According to r²SCAN, β-Fe2O(PO4) in I41/amd has a heat of formation of -2.00 eV/atom.
According to r²SCAN, Na₃FeO₄ (sodium ferrate(V)) in No. 31 has a heat of formation of -1.58 eV/atom.